DFT results

N12 predicts that Pb substituting for Al in Ga2AlSb3 (P31m) (1 in 6) (remark: doubtful) has a substitution energy of 0.89 eV.
DFT (PBEsol) predicts that a titanium-on-niobium substitution (Ti_Nb) in Nb2 Pd1 Si2 (P4/mbm, #127) (substituted fraction x = 1/12) has a substitution energy of -0.51 eV.
rVV10 predicts that Mo3 S6 Se2 V1 (P-6m2, #187) (remark: doubtful: the moment doesn't fit the electron count, so bands are partly filled on this k-mesh) has a density of states within about 0.4 eV of the Fermi level of 0.127 states/eV per atom, a spin polarisation near the Fermi level of -10.28 % and a largest spin moment on one atom of 0.881 μB.
hybrid DFT (HSE06) predicts that Ba3 Mo1 O6 (C2/m, #12) has a calculated band gap of 3.37 eV.
PBEsol+DMFT gives the (001) surface of Cs2MnSnTe4 (Fddd) (12.7 Å film) a largest lasting moment of a d shell in the paramagnet of 4.763 μB and a largest instantaneous moment of a d shell of 4.789 μB.
BEEF-vdW gives the C1 Zn1 Zr2(001) surface (Cmcm, #63) (6.8 Å thick) (remark: doubtful: it includes the strain energy of another functional's geometry) a surface energy of 1.64 J/m².
hybrid DFT (HSE06) gives the K1 Na1 Se2 Zn1(001) surface (C2/c, #15) (10.8 Å thick) a calculated smallest direct gap of 2.845 eV.
optB88-vdW gives the (100) surface of InGaAl2P4 (I-42m) (13.9 Å film) an electron affinity of 4.33 eV.
DFT (r2SCAN) gives the Ca1 Mn2 N1 P1(100) surface (Cmcm, #63) (3.6 Å thick) a surface energy of 1.32 J/m².
BLYP predicts that the C1 Mo1 W1(100) surface (Pca2₁, #29) (6.0 Å thick) (remark: doubtful: it includes the strain energy of another functional's geometry) has a surface energy of 2.39 J/m².
DFT (r2SCAN) gives Na2 Pb25 Se27 (Immm, #71) (closely spaced dopants) a shortest distance between the two Na atoms of 4.276 Å.
DFT (r2SCAN) predicts that the Mg2 Pt1 Sr1(11-20) surface (R3m, #160) (6.9 Å thick) has a work function of 2.82 eV.
HSEsol predicts that the Ag1 Cu1 In2 Se4(100) surface (I-42m, #121) (5.9 Å thick) has an electron affinity of 4.82 eV.
r2SCAN+rVV10 predicts that Al3 Fe8 Sc1 (P3m1, #156) has a density of states within about 0.4 eV of the Fermi level of 0.673 states/eV per atom, a spin polarisation near the Fermi level of -29.42 % and a largest spin moment on one atom of 2.524 μB.
hybrid DFT (HSE06) gives a neutral missing hafnium atom (v_Hf) (site 4 of 4) in C2 Hf3 N2 Ti1 (C2/m, #12) (48 atoms/cell) a density of states within about 0.4 eV of the Fermi level of 0.199 states/eV per atom.
TASK predicts that a (10-10) film of Al1 Mg1 Zr1 (roughly 14 angstroms thick, using the ordered phase's crystallographic axes) has a work function of 3.62 eV.